Simulation summary

[PET-MAD-S 1.6 (machine-learned potential)] In2Sb4TeSe7 (space group Pm) (remark: doubtful: it includes the strain energy of another functional's geometry): enthalpy of mixing ΔH_mix from the R3̄m end members InSb₂Te₄ and InSb₂Se₄ = -7.485 meV/atom